Compound & Space group & Functional & High-frequency dielectric constant \\
\hline
cesium antimony chloride & Pnma, no. 62 & DFT (r2SCAN) & 3.67 \\